Calculated properties

* Lu₄N₂O₃ [C2/m]: hybrid DFT (HSE06) computed electronic band gap 3.12 eV
* BaScSe₂F [P4/mmm], on the lattice of BaScS2F: DFT (r2SCAN) computed electronic band gap 1.10 eV
* NaLa2CsTe4 [P2/m]: evGW@r2SCAN computed electronic band gap 2.80 eV
* Mg2SeTe [P3m1], at 1.5 GPa: revPBE0 computed electronic band gap 3.44 eV
* Ga₂CS [I4̄2d], -1.2% biaxial strain in the (100) plane: hybrid DFT (HSE06) computed electronic band gap 2.43 eV
* BiPS₂I₂ [Pm], on the lattice of BiPSe2I2: rVV10 computed electronic band gap 0.83 eV
* Cs2TlVSe4 [I-42m], -2.25% uniaxial strain along [110]: AK13 computed electronic band gap 2.08 eV
* Ca2Ta2O7 [Fd-3m], at 7.5 GPa: r2SCANh computed electronic band gap 3.59 eV
* Mg₃CdTeS₃ [R3m]: N12-SX computed electronic band gap 2.68 eV
* W₃S₈O [Cmmm], at 8 GPa: r2SCAN-L computed electronic band gap 0.00 eV
* AuCu4 [I4/m]: r2SCAN+SOC computed electronic band gap 0.00 eV
* Ti₃C₂Si [P6₃/mmc]: HISS computed electronic band gap 0.00 eV [measured: band gap = 0 eV (a metal, no gap)]